Simulation summary

| crystal | case | method | remark | result |
|---|---|---|---|---|
| α-cristobalite SiO2(101) slab bearing 4.9 single silanols (≡Si-OH) per square nanometer of surface | band of the torsion of OH bonded to Si (one mode per cell) at the reacting site after the step Mg-O-H* + Hf(NMe2)4 → Mg-O-Hf(NMe2)3* + HNMe2 (earlier: MgCp2 binds at O-H and loses Cp as CpH, then H2O replaces the grafted group's Cp with OH, releasing CpH), 1.6 nm² surface cell | PBEsol | not checked against measurements; the product may have lower forms; rough, from few k-points | infrared intensity (per cell, summed over both in-plane directions) 120 km/mol |
| clean Mo(110) | band of the Mo-C stretch of C bonded to three Mo, O and W (the lower in wavenumber of 2 such; one mode per cell) at the reacting site after the step W(CO)6 → W(CO)5* + CO*, 1.1 nm² surface cell | PBEsol | not checked against measurements; the product may have lower forms | infrared intensity (per cell, field normal to the surface) 0.9 km/mol |
| β-Si3N4(0001) with NH2 and NH coverages of 6.0 and 6.0 nm⁻² | band of the symmetric N-H stretch of NH2 bonded to Hf and N (one mode per cell) at the reacting site after the step N-HfCl3* + N2H4 → N-HfCl2(NHNH2)* + HCl (earlier: HfCl4 binds at N-H and loses Cl as HCl), 1.5 nm² surface cell | r2SCAN+rVV10 | not checked against measurements; the product may have lower forms | infrared intensity (per cell, field normal to the surface) 0.0 km/mol |
| (2×1)-reconstructed Si(100) surface with each dimer capped by one NH2 and one H and all NH2 on the same side of the row | band of the Si-N stretch of NH2 bonded to Si (2 modes per cell) at the reacting site after the step N-H* + HfCl4 → N-HfCl3* + HCl, 1.2 nm² surface cell | rev-vdW-DF2 | not checked against measurements; the product may have lower forms | infrared intensity (per cell, field normal to the surface) 4.5 km/mol |